We ran optB88-vdW//r2SCAN+rVV10 on the reaction O-H* + Hf(NMe2)4 → O-Hf(NMe2)3* + HNMe2 (Hf(NMe2)4 = tetrakis(dimethylamido)hafnium) at a full inhibitor layer of aniline (bound by aniline + OH* → C6H6N* + H2O; 4.2 per nm²), less one molecule per cell, on a-HfO2 slab with 6.7 surface OH per nm² (1.19 nm² cell) (remark: not checked against measurements; a surface atom is drawn up, over an unknown barrier; an unconfirmed saddle; one patch of a glass that a learned potential made) and found that its apparent barrier (transition state vs. separated reactants) is -0.07 eV, its surface reaction barrier starting from the adsorbed state is 1.09 eV and its change in transition-state energy on inhibition, inhibited minus uninhibited, most favourable site on each surface is 1.94 eV.